h-BN-like bulk GaN (layers kept flat) with 4.17% cation-site Be and 4.17% anion-site O substitution, stress-free, Ga46Be2N46O2 SQS supercell, one configuration by r2SCAN+rVV10 → mean Bader net atomic charge on gallium 1.71 e, mean Bader net atomic charge on beryllium 1.75 e, mean Bader net atomic charge on nitrogen -1.72 e, mean Bader net atomic charge on oxygen -1.47 e
wurtzite GaN with Hf on 12.5% of the cation sites and compensating vacancies on 4.17% of the cation sites, stress-free, one quasi-random Ga40Hf6N48 cell by r2SCAN+rVV10 → mean Bader net atomic charge on gallium 1.66 e, mean Bader net atomic charge on hafnium 2.36 e, mean Bader net atomic charge on nitrogen -1.68 e
tetragonal (P42/nmc) HfO2 with Ga on 18.8% of the cation sites and compensating vacancies on 4.69% of the O sites, stress-free, one quasi-random Hf26Ga6O61 cell by r2SCAN+rVV10 (remark: the tetragonal cell is distorted, and is tetragonal only on average) → mean Bader net atomic charge on gallium 2.00 e, mean Bader net atomic charge on hafnium 2.72 e, mean Bader net atomic charge on oxygen -1.36 e
wurtzite-structure GaN with 16.7% of its cation sites occupied by Lu, (0001) film, equibiaxial strain -3%, one SQS realization, cell contents Ga40Lu8N48 by r2SCAN+rVV10 → mean Bader net atomic charge on gallium 1.65 e, mean Bader net atomic charge on lutetium 1.93 e, mean Bader net atomic charge on nitrogen -1.70 e
Ca/Hf co-substituted wurtzite GaN with cation-site fractions of 8.33% Ca and 8.33% Hf, stress-free, Ga40Ca4Hf4N48 SQS supercell, one configuration by r2SCAN+rVV10 → mean Bader net atomic charge on gallium 1.65 e, mean Bader net atomic charge on calcium 1.46 e, mean Bader net atomic charge on hafnium 2.35 e, mean Bader net atomic charge on nitrogen -1.69 e
layered hexagonal GaN doped with 8.33 cat% Gd, held flat, εxx = εyy = 0% referred to the wurtzite phase's (0001) plane, one SQS realization, Ga44Gd4N48 by r2SCAN+rVV10 → mean Bader net atomic charge on gallium 1.68 e, mean Bader net atomic charge on gadolinium 1.91 e, mean Bader net atomic charge on nitrogen -1.70 e
wurtzite GaN with La on 16.7% of the cation sites, stress-free, one quasi-random Ga40La8N48 cell by r2SCAN+rVV10 → mean Bader net atomic charge on gallium 1.62 e, mean Bader net atomic charge on lanthanum 1.85 e, mean Bader net atomic charge on nitrogen -1.66 e
Hf0.5Zr0.5O2 (polar orthorhombic Pca2₁) doped with Ga on 6.25% of the cation sublattice and charge-balanced by vacancies on 1.56% of O sites, (001) film, equibiaxial strain -3%, one SQS realization, cell contents Hf15Zr15Ga2O63 by r2SCAN+rVV10 → mean Bader net atomic charge on gallium 2.03 e, mean Bader net atomic charge on hafnium 2.72 e, mean Bader net atomic charge on zirconium 2.68 e, mean Bader net atomic charge on oxygen -1.35 e
Ca/Zr co-substituted wurtzite GaN with cation-site fractions of 25% Ca and 25% Zr, stress-free, Ga24Ca12Zr12N48 SQS supercell, one configuration by r2SCAN+rVV10 → mean Bader net atomic charge on gallium 1.62 e, mean Bader net atomic charge on calcium 1.45 e, mean Bader net atomic charge on zirconium 2.25 e, mean Bader net atomic charge on nitrogen -1.74 e
Hf0.5Zr0.5O2 (polar orthorhombic Pca2₁) doped with Ga on 12.5% of the cation sublattice and charge-balanced by vacancies on 3.12% of O sites, (001) film, equibiaxial strain -2%, one SQS realization, cell contents Hf14Zr14Ga4O62 by r2SCAN+rVV10 → mean Bader net atomic charge on gallium 2.01 e, mean Bader net atomic charge on hafnium 2.72 e, mean Bader net atomic charge on zirconium 2.68 e, mean Bader net atomic charge on oxygen -1.35 e
layered hexagonal GaN doped with 50 cat% Gd, held flat, stress-free, Ga24Gd24N48 SQS supercell, one configuration by r2SCAN+rVV10 → mean Bader net atomic charge on gallium 1.57 e, mean Bader net atomic charge on gadolinium 1.89 e, mean Bader net atomic charge on nitrogen -1.73 e
Al-doped zinc-blende Ga0.75Sc0.25N (25% of cations replaced), stress-free, Ga24Sc12Al12N48 SQS supercell, one configuration by r2SCAN+rVV10 → mean Bader net atomic charge on gallium 1.62 e, mean Bader net atomic charge on scandium 1.88 e, mean Bader net atomic charge on aluminum 2.49 e, mean Bader net atomic charge on nitrogen -1.90 e
Sr/Sn co-substituted wurtzite GaN with cation-site fractions of 8.33% Sr and 8.33% Sn, stress-free, Ga40Sr4Sn4N48 SQS supercell, one configuration by r2SCAN+rVV10 → mean Bader net atomic charge on gallium 1.64 e, mean Bader net atomic charge on strontium 1.45 e, mean Bader net atomic charge on tin 2.04 e, mean Bader net atomic charge on nitrogen -1.66 e
rock salt GaN with Dy on 33.3% of the cation sites, stress-free, one quasi-random Ga32Dy16N48 cell by r2SCAN+rVV10 → mean Bader net atomic charge on gallium 1.60 e, mean Bader net atomic charge on dysprosium 1.94 e, mean Bader net atomic charge on nitrogen -1.72 e
Ca/Ge co-substituted wurtzite GaN with cation-site fractions of 8.33% Ca and 8.33% Ge, stress-free, Ga40Ca4Ge4N48 SQS supercell, one configuration by r2SCAN+rVV10 → mean Bader net atomic charge on gallium 1.65 e, mean Bader net atomic charge on calcium 1.45 e, mean Bader net atomic charge on germanium 2.05 e, mean Bader net atomic charge on nitrogen -1.67 e
Ca/Ta co-substituted wurtzite GaN with cation-site fractions of 4.17% Ca and 2.08% Ta, stress-free, Ga45Ca2TaN48 SQS supercell, one configuration by r2SCAN+rVV10 → mean Bader net atomic charge on gallium 1.66 e, mean Bader net atomic charge on calcium 1.44 e, mean Bader net atomic charge on tantalum 2.52 e, mean Bader net atomic charge on nitrogen -1.67 e
wurtzite-structure GaN with 4.17% of its cation sites occupied by B, (0001) film, equibiaxial strain -2%, one SQS realization, cell contents Ga46B2N48 by r2SCAN+rVV10 → mean Bader net atomic charge on gallium 1.67 e, mean Bader net atomic charge on boron 2.23 e, mean Bader net atomic charge on nitrogen -1.69 e
layered hexagonal Ga0.75Sc0.25N doped with 12.5 cat% In, held flat, stress-free, Ga30Sc12In6N48 SQS supercell, one configuration by r2SCAN+rVV10 → mean Bader net atomic charge on gallium 1.67 e, mean Bader net atomic charge on indium 1.62 e, mean Bader net atomic charge on scandium 1.90 e, mean Bader net atomic charge on nitrogen -1.72 e
layered hexagonal (held flat) GaN with Zn on 8.33% of the cation sites and Si on 8.33% of the cation sites, stress-free, one quasi-random Ga40Zn4Si4N48 cell by r2SCAN+rVV10 → mean Bader net atomic charge on gallium 1.70 e, mean Bader net atomic charge on zinc 1.14 e, mean Bader net atomic charge on silicon 3.12 e, mean Bader net atomic charge on nitrogen -1.77 e
layered hexagonal phase of GaN containing lithium at 2.08% and zirconium at 4.17% of the cation sites, constrained to stay flat, stress-free, Ga45Zr2LiN48 SQS supercell, one configuration by r2SCAN+rVV10 → mean Bader net atomic charge on gallium 1.70 e, mean Bader net atomic charge on zirconium 2.33 e, mean Bader net atomic charge on lithium 0.88 e, mean Bader net atomic charge on nitrogen -1.71 e
wurtzite-structure Ga0.75Sc0.25N with 16.7% of its cation sites occupied by Al, stress-free, Ga28Sc12Al8N48 SQS supercell, one configuration by r2SCAN+rVV10 → mean Bader net atomic charge on gallium 1.64 e, mean Bader net atomic charge on aluminum 2.49 e, mean Bader net atomic charge on scandium 1.89 e, mean Bader net atomic charge on nitrogen -1.85 e
(Zn, Nb)-codoped GaN in the rocksalt structure (25% and 12.5% of cation sites, respectively), stress-free, Ga30Zn12Nb6N48 SQS supercell, one configuration by r2SCAN+rVV10 → mean Bader net atomic charge on gallium 1.73 e, mean Bader net atomic charge on niobium 2.46 e, mean Bader net atomic charge on zinc 1.20 e, mean Bader net atomic charge on nitrogen -1.69 e
tetragonal (P42/nmc) ZrO2 with Ga on 3.12% of the cation sites, Sc on 3.12% of the cation sites and compensating vacancies on 1.56% of the O sites, stress-free, one quasi-random Zr30GaScO63 cell by r2SCAN+rVV10 → mean Bader net atomic charge on gallium 1.99 e, mean Bader net atomic charge on zirconium 2.69 e, mean Bader net atomic charge on scandium 2.12 e, mean Bader net atomic charge on oxygen -1.35 e